Calculated properties

cubic GaAl$_3$P$_4$ (P$\bar{4}$3m, #215), (1 1 0) face, outermost layer GaAlP$_2$, subsurface Al$_2$P$_2$, from the bulk band edges by hybrid DFT (HSE06) → ionization energy 6.15 eV
triclinic C$_6$H$_6$CdN$_{10}$O$_2$S (P$\bar{1}$, #2), (1 0 1) face, outermost layer 2 O (out of C$_2$H$_2$O$_2$N), subsurface S (out of NS), N (out of NS), N, HN$_2$, C$_2$H$_2$N (out of C$_2$H$_2$O$_2$N) and CHN, from the bulk band edges by r2SCAN+rVV10 → ionization energy 6.74 eV
KZn(HPO4)(H2PO4)·H2O (100) surface (P-1), outermost layer H, subsurface O (out of HO2), HO (out of HO2) and HO, from the bulk band edges by hybrid DFT (HSE06) → ionization energy 8.89 eV
Cu2Al2Te3S (C2), (110) surface, ending in Te over Al, from the bulk band edges by r2SCAN+rVV10 → ionization energy 5.33 eV
monoclinic Ag$_2$NiCr$_2$S$_6$ (C2/m, #12), (1 1 $\bar{1}$) face, outermost layer S, subsurface AgCr, from the bulk band edges by DFT (r2SCAN) → ionization energy 6.26 eV
tetragonal AgZn$_2$AlS$_4$ (I$\bar{4}$2m, #121), (1 1 0) face, outermost layer AgAlS$_2$, subsurface S, from the bulk band edges by DFT (r2SCAN) → ionization energy 6.17 eV
Cu2HgSiSe4 (I-42m), (101) surface, ending in half a plane of Hg over Se, from the bulk band edges by hybrid DFT (HSE06) → ionization energy 5.36 eV
monoclinic Ba$_3$Si$_4$P$_6$ (P2$_1$/m, #11), (0 1 1) face, outermost layer 2 Ba, subsurface Si, from the bulk band edges by hybrid DFT (HSE06) → ionization energy 3.76 eV
monoclinic CdZn$_2$O$_3$ (Cc, #9), (0 1 0) face, outermost layer CdZnO, subsurface O, from the bulk band edges by DFT (r2SCAN) → ionization energy 5.77 eV
monoclinic zinc azide (Zn(N$_3$)$_2$) (P2$_1$/c, #14), (0 0 1) face, outermost layer N, subsurface N, N (out of 3 N), N, 2 N (out of 3 N), Zn and N, from the bulk band edges by hybrid DFT (HSE06) → ionization energy 7.89 eV
TlZnPO4 (P21), (100) surface, ending in Tl over O, from the bulk band edges by DFT (r2SCAN) → ionization energy 6.53 eV
rock-salt PbTe (Fm-3m), (210) surface, ending in PbTe over PbTe, from the bulk band edges by r2SCAN+rVV10 → ionization energy 4.76 eV; vs observed: PbTe (Fm-3m): ionisation energy 4.9 eV (photoemission threshold)